Calculations on an N atom (in Cl2H2NZr; bonded to 2 H and Zr; accepting an H bond from O) of the adsorbed product of the step O-ZrCl3* + NH3 → O-ZrCl2(NH2)* + HCl (earlier: ZrCl4 binds at O-H and loses Cl as HCl) on α-cristobalite SiO2 (101) with silanol number α_OH = 4.9 nm⁻² (single silanols) (at a coverage of 0.61/nm²) with r²SCAN on r²SCAN+rVV10 geometries (remark: the product may have lower forms) yield a ground-state partial charge on N from Bader analysis of -1.41 e, a Bader charge on core-ionised N, counting the hole's positive charge of -1.29 e and an increase in the adsorbate's Bader electron population with the core hole (an overestimate of the charge transfer) of 0.17.
With r²SCAN on r²SCAN+rVV10 geometries, we obtain for an N atom (in C7H13HfN2; bonded to 2 H and Hf; donating an H bond to N) of the adsorbed product of the step N-Hf(C5H5)(NMe2)2* + NH3 → N-Hf(C5H5)(NH2)(NMe2)* + HNMe2 (earlier: HfCp(NMe2)3 binds at N-H and loses NMe2 as HNMe2) on β-Si3N4 (0001) with surface densities of 6.0 nm⁻² for NH2 and 6.0 nm⁻² for NH (at a coverage of 0.67/nm²) (remark: the product may have lower forms) a ground-state partial charge on N from Bader analysis of -1.42 e, a Bader charge on core-ionised N, counting the hole's positive charge of -1.30 e and an increase in the adsorbate's Bader electron population with the core hole (an overestimate of the charge transfer) of 0.17.
Calculations on an N atom (in C8H22MoN4; bonded to 2 C and Mo) of reacted Mo(NMe2)4 (split into C8H22MoN4 (on W) and 2 × H (on W)) on adsorbate-free W(110) (at a coverage of 0.88/nm²) with r²SCAN on r²SCAN+rVV10 geometries (remark: other products may be lower) yield a ground-state partial charge on N from Bader analysis of -1.18 e.
Calculations on Zr on Ga's site in wurtzite GaN (P63mc) (charge +1, atom: N with 3 Ga at 1.97 Å and 1 Zr at 2.06 Å, 2.1 Å from the defect) with r²SCAN yield a ground-state q_Bader(N) of -1.65 e and a change in N Bader charge relative to the perfect crystal of -0.04 e.